First-principles data

We ran transition-state theory on r2SCAN+rVV10 (no better than guessing on published processes) on the initial uptake of methoxo(methyl)bis(methylcyclopentadienyl)hafnium with no inhibitor on bare Cu(111) vs. a-Ta₂O₅ (4.7 OH/nm²) (gas-phase precursor at a pressure of 10 Pa) (remark: this method missed its lab check on sticking probabilities; first steps on ideal surfaces, not a film's selectivity; one patch of a glass that a learned potential made; the limits are for a further step that takes 1 s or no time; the slab has a lower form; this approach missed its lab check on selectivity; uptake on Cu(111) may be too high) and found that its lower limit of log10 of the uptake-rate ratio Cu(111)/Ta₂O₅ at 150 °C is -5.3, its lower limit of log10 of the uptake-rate ratio Cu(111)/Ta₂O₅ at 250 °C is -5.9, its lower limit of log10 of the uptake-rate ratio Cu(111)/Ta₂O₅ at 350 °C is -6.1, its upper limit of the log10 uptake-rate ratio Cu(111)/Ta₂O₅ at 150 °C is -0.1, its upper limit of the log10 uptake-rate ratio Cu(111)/Ta₂O₅ at 250 °C is -0.9 and its upper limit of the log10 uptake-rate ratio Cu(111)/Ta₂O₅ at 350 °C is -1.8.